First-principles data

Formula  Symmetry  Case  Functional  EA [eV]  observed
C10H14CdN4O4  P-1  (011) surface, ending in H over H (out of NH2), C, C (out of CN), C, H, N (out of CN), NH (out of NH2), H and C, from the bulk band edges  r2SCAN+rVV10  0.57  -
(1 1 -1)-oriented monoclinic Ag3P11 surface  No. 8  outermost layer a half-occupied layer of Ag, subsurface AgP, from the bulk band edges  r2SCAN  3.92  -
(10-10)-oriented trigonal Mn2TiO6 surface  No. 162  outermost layer a half-occupied layer of MnO2, subsurface a half-occupied layer of MnO2 and TiO2, from the bulk band edges  r2SCAN+U  5.53  -
orthorhombic GaO (gallium monoxide)  No. 44  (0 1 0) face, outermost layer a half-occupied layer of O, subsurface Ga, from the bulk band edges  HSE06  4.85  -
K4ThMo4O16  I41/a  (100) surface, ending in O (out of MoO) over K, O, Mo (out of MoO) and 2 O, from the bulk band edges  r2SCAN  2.73  -
(10-11)-oriented rhombohedral BaSrSeS surface  No. 160  outermost layer a half-occupied layer of Se, subsurface Ba, from the bulk band edges  HSE06  2.38  -
(1 1 0)-oriented monoclinic Zn2Si2As3P surface  No. 5  outermost layer a half-occupied layer of Zn, subsurface As, from the bulk band edges  r2SCAN  3.87  -
rhombohedral CuHPO4 (copper hydrogen phosphate)  No. 148  (10-11) face, outermost layer Cu, subsurface HO4, from the bulk band edges  HSE06  4.58  -
(0 0 1)-oriented tetragonal Hf2NiRuSb2 surface  No. 122  outermost layer NiRu, subsurface Hf2Sb2, from the bulk band edges  r2SCAN  3.49  -
ZnSe2O5  C2/c  (010) surface, ending in 2 O over ZnO, from the bulk band edges  r2SCAN  3.83  -
HfO2  P42/nmc  (001) surface, ending in O over Hf, from the bulk band edges  r2SCAN  3.04  HfO2 (phase not stated): electron affinity 2.7 eV
(0 1 0)-oriented orthorhombic Pb3ZrTi2O9 surface  No. 25  outermost layer ZrO2, subsurface PbO, from the bulk band edges  r2SCAN  2.73  -
(1 0 3)-oriented tetragonal SrLa2Ta2N6 surface  No. 139  outermost layer N, subsurface La and N, from the bulk band edges  HSE06  2.58  -
NiSc7Br12  R-3  (10-10) surface, ending in Br over Br, Br, Sc, Br, Sc, Br, ScBr and NiSc, from the bulk band edges  r2SCAN+rVV10  3.70  -
Ba3SrS4  P4/mmm  (001) surface, ending in BaS over SrS, from the bulk band edges  r2SCAN+rVV10  1.88  -
(2 0 1)-oriented monoclinic La2Bi4O9 surface  No. 5  outermost layer O, subsurface Bi and O, from the bulk band edges  r2SCAN  3.15  -
(10-11)-oriented rhombohedral Cu3VTe3Se surface  No. 160  outermost layer a half-occupied layer of Cu, subsurface 2 Te, from the bulk band edges  HSE06  3.35  -
orthorhombic Sr2SiO4 (strontium orthosilicate)  No. 70  (0 1 1) face, outermost layer Sr, subsurface O, from the bulk band edges  r2SCAN  1.03  -
(1 0 0)-oriented cubic LaNiBi surface  No. 216  outermost layer a half-occupied layer of Ni, subsurface LaBi, from the bulk band edges  r2SCAN  3.13  -
CdZnS2  Pmc21  (100) surface, ending in ZnS over CdS, from the bulk band edges  r2SCAN  4.41  -
(1 0 1)-oriented tetragonal BaMg2Bi2 surface  No. 139  outermost layer Bi, subsurface Mg, from the bulk band edges  HSE06  3.80  -
(0001)-oriented hexagonal Ca10V3O12(PO4)3F2 surface  No. 174  outermost layer a half-occupied layer of Ca, subsurface 3 O, from the bulk band edges  r2SCAN  2.07  -
(1 0 0)-oriented zircon-type lutetium orthovanadate surface  -  outermost layer O, subsurface LuVO2, from the bulk band edges  HSE06  4.34  -
(0 1 0)-oriented orthorhombic BaSrMgAsP surface  No. 36  outermost layer Ba, subsurface As, from the bulk band edges  HSE06  1.64  -